Computed values

We ran r2SCAN on Gd2Co17 [R-3m, rhombohedral] and found that its density is 9.10 g/cm³, its energy above competing phases is -20 meV/atom, its cohesive energy is 4.71 eV/atom and its states at Fermi level is 0.86 per eV per atom. When it is measured, the density is 8.881 g/cm³ (Th2Zn17 type, X-ray density).